When the Si2H6* → 2 SiH3* step on Mo(110) bearing an adlayer of 4.5 N(CH3)2/nm² (1.12 nm² surface supercell) is calculated with harmonic transition-state theory on optB88-vdW//rev-vdW-DF2 (remark: the same calculation in rev-vdW-DF2 missed its lab check on clean surfaces' barriers; only an estimate, as no saddle converged), the log10 of the reactive sticking probability at 300 °C, assuming no blocking by the layer is -10.6.

We ran harmonic transition-state theory on rev-vdW-DF2 on N2H4(ads) → NH2NH(ads) + H(ads) on Ru(0001) at a NH precoverage of 5.9 nm⁻² (1.02 nm² surface supercell) (remark: this method missed its lab check on clean surfaces' barriers; any barrier to entering the layer is left out) and found that its log10 of the reactive sticking probability at 300 °C, assuming no blocking by the layer is 0.0.

We ran harmonic transition-state theory on optB88-vdW//rev-vdW-DF2 on RhCl(CO)2(ads) → Rh(CO)2(ads) + Cl(ads) on Rh(111) at a B precoverage of 23.8 nm⁻² (1.01 nm² surface supercell) (remark: the same calculation in rev-vdW-DF2 missed its lab check on clean surfaces' barriers; the layer has a lower arrangement that the search missed; the barrier may be too high, as the path starts above the reactants' lowest state; the saddle has no imaginary mode on a rigid slab; the surface itself rearranges; the layer rearranges into a lower form than its reference; may be too fast, as any rise to the separated fragments isn't counted) and found that its log10 of the reaction probability per incident gas molecule at 300 °C is 0.0.